Computed values

formula  space group  system  theory  remark  result
Na3VO4  I-42m  point defect Zr_V, site fraction 1/4  PBE+U  -  net spin moment of the cell 1 μB; largest spin moment on one atom 0.163 μB
ordered Hf0.25Zr0.5Ti0.25O2  I-4  point defect v_Hf^{×}, supercell size: 48 atoms  r2SCAN  -  net spin moment of the cell 4 μB; largest spin moment on one atom 0.743 μB
cubic SrF2  Fm-3m  Na substituting for Sr, 1 in 8  r2SCAN  -  net spin moment of the cell 1 μB; largest spin moment on one atom 0.096 μB
ordered Ge0.5Si2.5N4  Pm  point defect C_N (site 3 of 8), site fraction 1/16  r2SCAN  doubtful  net spin moment of the cell 1 μB
Cd5S3Se2  R3m  In substituting for Cd (site 1 of 5), 6.67% In  PBE  doubtful: the moment doesn't fit the electron count, so bands are partly filled on this k-mesh  net spin moment of the cell 0.557 μB; largest spin moment on one atom 0.064 μB
Cd3SSeTe  P3m1  neutral Cd interstitial, 24-atom cell  PBE+D3  -  net spin moment of the cell 0.000 μB; largest spin moment on one atom 0.000 μB
ordered W0.25Mo0.75S0.75Te1.25  P1  point defect F_S (site 3 of 3), site fraction 1/6  rVV10  doubtful: it relaxed to a cell whose proportions differ from the given one's by over 8%  net spin moment of the cell 1 μB; largest spin moment on one atom 0.564 μB
Al2O3  R-3  point defect Sn_Al (site 1 of 3), site fraction 1/16  PBE  -  net spin moment of the cell 0.926 μB; largest spin moment on one atom 0.310 μB
double perovskite Sr2NiMoO6  I4/m  point defect N_O (4-fold site), 16.7% N doping  mBJ  -  net spin moment of the cell 1 μB; largest spin moment on one atom 1.137 μB
ordered W0.5Mo0.5O3  P4mm  point defect Ta_W, site fraction 1/4  PBEsol  doubtful  net spin moment of the cell 0.324 μB; largest spin moment on one atom 0.022 μB
Zr3N4  I-43d  neutral Zr vacancy, 28-atom cell  PBE  -  net spin moment of the cell 4 μB; largest spin moment on one atom 0.442 μB
Mg2SiO4  P-3m1  N substituting for O (site 2 of 2), 1 in 24  PBEsol  -  net spin moment of the cell 1 μB; largest spin moment on one atom 0.490 μB
SnSi5  P3m1  point defect Co_Si (site 3 of 5), site fraction 1/20  LAK  doubtful: the moment doesn't fit the electron count, so bands are partly filled on this k-mesh  net spin moment of the cell 1.222 μB; largest spin moment on one atom 1.050 μB
ordered Mg0.5Cd0.25Zn0.25O  P3m1  point defect v_Cd^{×}, supercell size: 32 atoms  PBE+D3(BJ)  -  net spin moment of the cell 1.965 μB; largest spin moment on one atom 0.422 μB
2H-WTe2  P6_3/mmc  vanadium at the W position, site fraction 1/8  SCAN  -  net spin moment of the cell 0.960 μB; largest spin moment on one atom 1.019 μB
CaCdMo2O8  I-4  point defect Ta_Mo (site 2 of 2), site fraction 1/4  PBEsol  -  net spin moment of the cell 1 μB; largest spin moment on one atom 0.109 μB